First-principles data

[r2SCAN+rVV10//rev-vdW-DF2] cleavage of adsorbed SiCl2I into adsorbed SiCl2 and one I adatom on the Si-terminated (021) face of TiSi2 in the C49 structure (lattice constants ordered a < c < b) (remark: the same calculation in rev-vdW-DF2 missed its lab check; the surface itself rearranges; a bond is so stretched that an adsorbate may be little more than its pieces): activation barrier relative to the adsorbed reactant = 0.36 eV